Within r²SCAN, ErNiP [P63/mmc] is found to have an interband ε2 (3 eV) of 6.1 and an interband ε2 (5 eV) of 8.8.
CuGaTiTe3 [P21/m] was studied in r2SCAN+rVV10, where its interband ε2 (3 eV) equals 14 and its interband ε2 (5 eV) equals 9.4.
HgCd<sub>2</sub>O<sub>3</sub> [Imm2, orthorhombic] was studied in r²SCAN, where its interband ε2 (3 eV) equals 2.2 and its interband ε2 (5 eV) equals 1.8.
Within r²SCAN, YScAl [P-62m, hexagonal] is found to have an interband ε2 (3 eV) of 7.4 and an interband ε2 (5 eV) of 5.8.
CoSbS<sub>2</sub> [R-3m, rhombohedral] was studied in r²SCAN, where its interband ε2 (0.5 eV) equals 2.1, its interband ε2 (0.75 eV) equals 4.8, its interband ε2 (1 eV) equals 13, its interband ε2 (1.25 eV) equals 18, its interband ε2 (1.5 eV) equals 20 and its interband ε2 (2 eV) equals 16.
ScPt<sub>2</sub>Ga [P6<sub>3</sub>/mmc, hexagonal] was studied in r²SCAN, where its interband ε2 (0.5 eV) equals 63, its interband ε2 (0.75 eV) equals 45, its interband ε2 (1 eV) equals 35, its interband ε2 (1.25 eV) equals 15, its interband ε2 (1.5 eV) equals 13 and its interband ε2 (2 eV) equals 15.
Pd<sub>3</sub>AuSn<sub>2</sub> [Pmc2<sub>1</sub>, orthorhombic] was studied in r²SCAN, where its interband ε2 (0.5 eV) equals 66, its interband ε2 (0.75 eV) equals 40, its interband ε2 (1 eV) equals 30, its interband ε2 (1.25 eV) equals 23, its interband ε2 (1.5 eV) equals 18 and its interband ε2 (2 eV) equals 13.
Within r²SCAN, Pt<sub>12</sub>Ga<sub>3</sub>Ge [P4/mmm, tetragonal] is found to have an interband ε2 (0.5 eV) of 9.2, an interband ε2 (0.75 eV) of 15, an interband ε2 (1 eV) of 24, an interband ε2 (1.25 eV) of 29, an interband ε2 (1.5 eV) of 30 and an interband ε2 (2 eV) of 45.
Ca<sub>3</sub>Pd<sub>5</sub>Al<sub>2</sub> [P4/mbm, tetragonal] was studied in r²SCAN, where its interband ε2 (3 eV) equals 4.0 and its interband ε2 (5 eV) equals 5.0.
Within r²SCAN, TiPtGa<sub>2</sub> [Cmcm, orthorhombic] is found to have an interband ε2 (0.5 eV) of 24, an interband ε2 (0.75 eV) of 21, an interband ε2 (1 eV) of 24, an interband ε2 (1.25 eV) of 26, an interband ε2 (1.5 eV) of 28 and an interband ε2 (2 eV) of 23.
rock-salt lutetium bismuthide [Fm-3m, cubic] was studied in r2SCAN+rVV10, where its interband ε2 (0.5 eV) equals 9.2, its interband ε2 (0.75 eV) equals 3.5, its interband ε2 (1 eV) equals 1.3, its interband ε2 (1.25 eV) equals 13, its interband ε2 (1.5 eV) equals 15 and its interband ε2 (2 eV) equals 15.
Bi<sub>3</sub>As [R3m, rhombohedral] was studied in r2SCAN+rVV10, where its interband ε2 (0.5 eV) equals 90, its interband ε2 (0.75 eV) equals 64, its interband ε2 (1 eV) equals 55, its interband ε2 (1.25 eV) equals 59, its interband ε2 (1.5 eV) equals 55 and its interband ε2 (2 eV) equals 48.
SrSn<sub>2</sub>Se<sub>4</sub> [Cmcm, orthorhombic] was studied in r2SCAN+rVV10, where its interband ε2 (3 eV) equals 11 and its interband ε2 (5 eV) equals 11.
ordered HgTe<sub>0.5</sub>Se<sub>0.5</sub> [I-42d, tetragonal] was studied in r2SCAN+rVV10, where its interband ε2 (0.5 eV) equals 4.6, its interband ε2 (0.75 eV) equals 4.4, its interband ε2 (1 eV) equals 4.5, its interband ε2 (1.25 eV) equals 4.8, its interband ε2 (1.5 eV) equals 5.4 and its interband ε2 (2 eV) equals 11.
Sr2Pd3Cu [R-3m] was studied in r²SCAN, where its interband ε2 (0.5 eV) equals 18, its interband ε2 (0.75 eV) equals 25, its interband ε2 (1 eV) equals 30, its interband ε2 (1.25 eV) equals 27, its interband ε2 (1.5 eV) equals 18 and its interband ε2 (2 eV) equals 21.
Within r²SCAN, Li2AuBi [F-43m] is found to have an interband ε2 (3 eV) of 16 and an interband ε2 (5 eV) of 6.0.